Compound  Space group  Case  Method  Electron affinity [eV]
orthorhombic magnesium zinc oxide (MgZn2O3)  Cmc21  (100) surface, 4.9 Å thick layer  WC  3.86